Computed values

Crystal & Space group & Theory & Calculated maximum gap around the Fermi energy [eV] & Calculated electronic gap between occupied and empty levels [eV] \\
\hline
ZnInAlO$_4$ & Cmcm, No. 63 & DD-r²SCANH & 4.706 & 4.706 \\